First-principles data

trigonal LiZn₂ScS₄ (P3m1) by r2SCAN -> formation enthalpy -1.5 eV/atom